{"formula": "Zn8SeTe7", "sg": "Pmm2", "xc": "M08-SO", "calculated VBM–CBM gap [eV]": 3.4}